{"compound": "trigonal LaMnSbO₆", "space_group": "P312", "method": "HSE06 hybrid DFT", "largest local magnetic moment (spin contribution) [μB]": 2.766}